Calculated properties

Formula & Theory & Remark & Energy of formation (E$_{form}$) [eV atom⁻¹] \\
\hline
silicon tantalum oxynitride glass (Si$_{0.69}$Ta$_{0.31}$O$_{1.967}$N$_{0.126}$) & r2SCAN & a learned potential made the glass & -2.767 \\
Si$_{0.78}$Ta$_{0.22}$O$_x$ glass & r2SCAN & a learned potential made the glass & -2.911 \\
Al$_{0.54}$Mg$_{0.28}$Ti$_{0.1}$Si$_{0.08}$O$_{1.45}$ glass & r2SCAN & a learned potential made the glass & -3.061 \\
amorphous As31Sb15Se54 & r2SCAN+D3 & a learned potential made the glass & -0.067 \\